Within transition-state theory on ωB97M-V//r2SCAN+rVV10, the reaction Hf(MeCp)2Me(OMe) → Hf(MeCp)2(OMe)* + Me* (Hf(MeCp)2Me(OMe) = methoxo(methyl)bis(methylcyclopentadienyl)hafnium) on adsorbate-free amorphous HfO2 (1.19 nm² surface unit cell, gas-phase pressure of 10 Pa) (remark: r2SCAN+rVV10 missed its lab check on sticking probabilities; crowded by its periodic images; no saddle was found; one patch of a glass that a learned potential made; the adsorbed molecule has a nearly broken bond; the product can fall back, so it assumes a further step that takes 1 s) is found to have a log10(r_net / s⁻¹) per site at 150 °C, competing reactions neglected of 4.1, a log10(r_net / s⁻¹) per site at 250 °C, competing reactions neglected of 4.1, a log10(r_net / s⁻¹) per site at 350 °C, competing reactions neglected of 4.0 and a log10(r_net / s⁻¹) per site at 450 °C, competing reactions neglected of 3.7.
The reaction CoCp(CO)2 → Co(C5H5)(CO)* + CO (CoCp(CO)2 = dicarbonyl(cyclopentadienyl)cobalt) at a full inhibitor layer of (dimethylamino)trimethylsilane (bound by SiMe3(NMe2) + H* → SiC3H9* + C2H7N; 2.8 per nm²), less one molecule per cell, on a-SiO2 (4.1 OH/nm²) (1.45 nm² surface unit cell, gas-phase pressure of 10 Pa) was studied in transition-state theory on HSE06-D3(BJ)//r2SCAN+rVV10 (remark: not checked against measurements; its electronic state is in doubt; no saddle was found; one patch of a glass that a learned potential made; the products lie above the transition state; the slab has a lower form; with estimated vibrations), where its log10(r_net / s⁻¹) per site at 150 °C, competing reactions neglected equals -14.7, its log10(r_net / s⁻¹) per site at 250 °C, competing reactions neglected equals -11.9 and its log10(r_net / s⁻¹) per site at 350 °C, competing reactions neglected equals -9.9.
Within transition-state theory on rev-vdW-DF2//r2SCAN+rVV10, the reaction Mo(CO)6 → MoC6O6* (in which the surface's O-H bond parts) on hydroxylated wz-ZnO(0001) slab with a bridging OH surface density of 5.6 nm⁻² (1.08 nm² surface unit cell, gas-phase pressure of 10 Pa) (remark: this method missed its lab check on sticking probabilities; the polar slab has an unscreened field; the product can fall back, so it assumes a further step that takes 1 s) is found to have a log10(r_net / s⁻¹) per site at 150 °C, competing reactions neglected of -2.5, a log10(r_net / s⁻¹) per site at 250 °C, competing reactions neglected of -4.9, a log10(r_net / s⁻¹) per site at 350 °C, competing reactions neglected of -6.5 and a log10(r_net / s⁻¹) per site at 450 °C, competing reactions neglected of -7.7.
Within transition-state theory on rev-vdW-DF2//r2SCAN+rVV10, the reaction [C6H5O]* + MoCl5 → Cl* + [C6H5O]MoCl4 at a full inhibitor layer of phenol (bound by phenol → C6H5O* + H*; 1.7 per nm²) on a-Si3N4 with an areal density of 4.3 per nm² for NH2 and 4.3 per nm² for NH (1.16 nm² surface unit cell, gas-phase pressure of 10 Pa) (remark: not checked against measurements; from a constrained structure, not a true saddle; its edge-sharing tetrahedra may be unusually reactive; one patch of a glass that a learned potential made; the slab has a lower form; with estimated vibrations) is found to have a log10(r_net / s⁻¹) per site at 250 °C, competing reactions neglected of -6.8, a log10(r_net / s⁻¹) per site at 400 °C, competing reactions neglected of -5.7 and a log10(r_net / s⁻¹) per site at 550 °C, competing reactions neglected of -5.1.
Within transition-state theory on optB88-vdW//r2SCAN+rVV10, the reaction OH* + EtOH → OEt* + H2O (EtOH = ethanol) on wurtzite CoO(0001) with 5.7 bridging OH per nm² (a model of native cobalt oxide) (1.40 nm² surface unit cell, gas-phase pressure of 10 Pa) (remark: r2SCAN+rVV10 missed its lab check on sticking probabilities; an upper limit; includes a rearrangement of the surface; no saddle was found; this method nearly closes the oxide's gap) is found to have a log10(r_net / s⁻¹) per site at 150 °C, competing reactions neglected of 4.6, a log10(r_net / s⁻¹) per site at 250 °C, competing reactions neglected of 4.5, a log10(r_net / s⁻¹) per site at 350 °C, competing reactions neglected of 4.5 and a log10(r_net / s⁻¹) per site at 450 °C, competing reactions neglected of 4.4.
The reaction Mo(CO)3(cht·H)* + H2 → MoH(CO)3(cht·H)* + H* (with that H on an atom that held the fragment) on amorphous TiO2 with 4.1 OH per nm², functionalized through O-H* + Mo(cht)(CO)3 → O-Mo(CO)3(cht·H)*, cht = cycloheptatriene (1.46 nm² surface unit cell, gas-phase pressure of 10 Pa) was studied in transition-state theory on optB88-vdW//r2SCAN+rVV10 (remark: not checked against measurements; a higher saddle may lie on the way; one patch of a glass that a learned potential made; the product can fall back, so it assumes a further step that takes 1 s; with estimated vibrations), where its log10(r_net / s⁻¹) per site at 150 °C, competing reactions neglected equals -9.3, its log10(r_net / s⁻¹) per site at 250 °C, competing reactions neglected equals -8.7, its log10(r_net / s⁻¹) per site at 350 °C, competing reactions neglected equals -8.3 and its log10(r_net / s⁻¹) per site at 450 °C, competing reactions neglected equals -8.0.
Within transition-state theory on optB88-vdW//r2SCAN+rVV10, the reaction Ru(PhEt)(Et-chd) → C16H21Ru* + H* (by C-H scission, with further changes of bonds; Ru(PhEt)(Et-chd) = (1-ethyl-1,4-cyclohexadiene)(ethylbenzene)ruthenium) on clean C54-TiSi2(001) (1.57 nm² surface unit cell, gas-phase pressure of 10 Pa) (remark: r2SCAN+rVV10 missed its lab check on sticking probabilities; a lower path may exist; assumes that the H is carried off; crowded by its periodic images; other bonds change too; the adsorbed molecule has a nearly broken bond; the slab has a lower form) is found to have a log10(r_net / s⁻¹) per site at 150 °C, competing reactions neglected of 3.9, a log10(r_net / s⁻¹) per site at 250 °C, competing reactions neglected of 4.1, a log10(r_net / s⁻¹) per site at 350 °C, competing reactions neglected of 4.1 and a log10(r_net / s⁻¹) per site at 450 °C, competing reactions neglected of 4.0.
The reaction ZrCl4 → ZrCl3* + Cl* at a full inhibitor layer of aniline (bound by aniline → C6H6N* + ½ H2; 2.7 per nm²) on bare (110) face of tungsten (1.48 nm² surface unit cell, gas-phase pressure of 10 Pa) was studied in transition-state theory on rev-vdW-DF2//r2SCAN+rVV10 (remark: not checked against measurements; the product can fall back, so it assumes a further step that takes 1 s; with estimated vibrations), where its log10(r_net / s⁻¹) per site at 150 °C, competing reactions neglected equals -2.2, its log10(r_net / s⁻¹) per site at 250 °C, competing reactions neglected equals -4.4 and its log10(r_net / s⁻¹) per site at 350 °C, competing reactions neglected equals -5.9.